Computed values

TaC (space group Fm-3m, #225), randomly distributed Mo_Ta substitutional defects, concentration 6% on the tantalum sublattice, 2.9 per 100 sites overall, frozen ions, orientationally averaged
functional: PBEsol + Kubo-Greenwood
remark: not checked against measurements
residual electrical resistivity: 13.6 μΩ-cm
concentration-normalised residual resistivity of the defects: 4.7 μΩ cm per % of sites

TaN (space group Fm-3m, #225), randomly distributed O_N substitutional defects, concentration 24% on the nitrogen sublattice, 12.0 per 100 sites overall, frozen ions, orientationally averaged
functional: r2SCAN + Kubo-Greenwood on PBEsol geometries
remark: not checked against measurements; the perfect host distorts too; part may come from the host's own distortion; the lattice partly rebuilt itself on relaxing; a cell changed shape, which a film might not allow
residual electrical resistivity: 192 μΩ-cm
concentration-normalised residual resistivity of the defects: 16 μΩ cm per % of sites

NiSi₂ (space group Fm-3m, #225), randomly distributed C_Si substitutional defects, concentration 4% on the silicon sublattice, 2.9 per 100 sites overall, frozen ions, orientationally averaged
functional: LDA + Kubo-Greenwood on PBEsol geometries
remark: not checked against measurements; over 15% unsure, as the sampled cells differ
residual electrical resistivity: 20.6 μΩ-cm
concentration-normalised residual resistivity of the defects: 7.1 μΩ cm per % of sites

WC (space group P-6m2, #187), randomly distributed O_C substitutional defects, concentration 6% on the carbon sublattice, 2.9 per 100 sites overall, frozen ions, orientationally averaged
functional: PBEsol + Kubo-Greenwood
remark: not checked against measurements; over 15% unsure, as the sampled cells differ; the extrapolation to zero broadening is over 20% unsure; the cells have too few levels near the Fermi level for a sure extrapolation
residual electrical resistivity: 8.8 μΩ-cm
concentration-normalised residual resistivity of the defects: 3.0 μΩ cm per % of sites

NiSi (space group Pnma, #62), oxygen atoms inserted at random interstitial positions, 3.1 defects per 100 lattice sites, static lattice, directionally averaged
functional: r2SCAN + Kubo-Greenwood on PBEsol geometries
remark: not checked against measurements; a cell changed shape, which a film might not allow
residual electrical resistivity: 53.0 μΩ-cm
concentration-normalised residual resistivity of the defects: 17 μΩ cm per % of sites

TaSi₂ (space group P6₂22, #180), random distribution of silicon vacancies, concentration 5% on the silicon sublattice, 3.2 per 100 sites overall, frozen ions, orientationally averaged
functional: r2SCAN + Kubo-Greenwood on PBEsol geometries
remark: not checked against measurements
residual electrical resistivity: 107 μΩ-cm
concentration-normalised residual resistivity of the defects: 34 μΩ cm per % of sites

Mo₂N (space group I4₁/amd, #141), randomly distributed O_N substitutional defects, concentration 9% on the nitrogen sublattice, 3.1 per 100 sites overall, frozen ions, orientationally averaged
functional: PBEsol + Kubo-Greenwood
remark: not checked against measurements; the extrapolation to zero broadening is over 20% unsure; may be somewhat high, as the method gives the perfect crystal a resistivity too; the perfect host distorts too; even the perfect host changes shape in PBEsol, so it may not keep this structure
residual electrical resistivity: 21.6 μΩ-cm
concentration-normalised residual resistivity of the defects: 6.9 μΩ cm per % of sites

CuAl (space group C2/m, #12), anti-site disordering, degree of long-range order η = 0.76, 1 for perfect order, 0 for a random alloy, no lattice vibrations, isotropic average
functional: LDA + Kubo-Greenwood on PBEsol geometries
remark: not checked against measurements
residual electrical resistivity: 24.0 μΩ-cm

a-AuAl, static configuration from a melt quench
functional: LDA + Kubo-Greenwood on PBEsol geometries
remark: the same calculation in r2SCAN missed its lab check on glasses; a learned potential made the glass
ρ_0: 85.0 μΩ-cm

Ir (space group Fm-3m), randomly placed interstitial B atoms, 2.9 per 100 lattice sites, atoms at rest, averaged over directions
functional: LDA + Kubo-Greenwood on PBEsol geometries
remark: not checked against measurements; spin-orbit coupling, which is left out, would probably raise it
residual electrical resistivity: 5.3 μΩ-cm
concentration-normalised residual resistivity of the defects: 1.8 μΩ cm per % of sites

Al (space group Fm-3m), randomly placed interstitial B atoms, 2.9 per 100 lattice sites, atoms at rest, averaged over directions
functional: PBEsol + Kubo-Greenwood
remark: not checked against measurements
residual electrical resistivity: 7.0 μΩ-cm
concentration-normalised residual resistivity of the defects: 2.4 μΩ cm per % of sites

TiSi₂ (space group Cmcm, #63), random distribution of silicon vacancies, concentration 5% on the silicon sublattice, 3.0 per 100 sites overall, frozen ions, orientationally averaged
functional: PBEsol + Kubo-Greenwood
remark: not checked against measurements
residual electrical resistivity: 125 μΩ-cm
concentration-normalised residual resistivity of the defects: 41 μΩ cm per % of sites

Mo3Al (space group Pm-3n), randomly placed Mo atoms on Al sites, 6.2 per 100 lattice sites, or 25% of the Al sites, atoms at rest, averaged over directions
functional: r2SCAN + Kubo-Greenwood on PBEsol geometries
remark: not checked against measurements
residual electrical resistivity: 91.1 μΩ-cm
concentration-normalised residual resistivity of the defects: 15 μΩ cm per % of sites

RhAl (space group Pm-3m, #221), nitrogen atoms inserted at random interstitial positions, 2.8 defects per 100 lattice sites, static lattice, directionally averaged
functional: LDA + Kubo-Greenwood on PBEsol geometries
remark: not checked against measurements
residual electrical resistivity: 81.8 μΩ-cm
concentration-normalised residual resistivity of the defects: 29 μΩ cm per % of sites

Pd₂Si (space group P-62m, #189), random distribution of silicon vacancies, concentration 10% on the silicon sublattice, 3.2 per 100 sites overall, frozen ions, orientationally averaged
functional: r2SCAN + Kubo-Greenwood on PBEsol geometries
remark: not checked against measurements; part may come from the host's own distortion; many defects may have changed form on relaxing
residual electrical resistivity: 65.6 μΩ-cm
concentration-normalised residual resistivity of the defects: 21 μΩ cm per % of sites

a-CaSi₂, static configuration from a melt quench
functional: r2SCAN + Kubo-Greenwood on PBEsol geometries
remark: this method missed its lab check on glasses; the cells have too few levels near the Fermi level for a sure extrapolation; the true value may be far higher, owing to localization; such Si-rich glasses come out far too low; functionals differ widely on it; a learned potential made the glass
ρ_0: 889 μΩ-cm